Simulation summary

Formula	System	Functional	Remark	Oxygen K-edge absorption threshold shift ΔE relative to the same atom in the absence of the defect [eV]	O K-edge absorption centroid shift relative to the same atom without the defect [eV]
amorphous In-Zn mixed oxide with a molar In-to-Zn ratio of 5:1	O atom (of a hydroxyl; neighbours In at 2.26 Å (which has 6 O), In at 2.32 Å (5 O), In at 2.41 Å (6 O); H at 0.990 Å; 0.99 Å from the defect) at interstitial H (charge +1; as a hydroxyl; nearest metals In at 2.6 Å, In at 2.7 Å, In at 2.9 Å, In at 3.0 Å and In at 3.2 Å)	r²SCAN with half a core hole	such values missed their lab check; a learned potential made the glass	2.06	1.46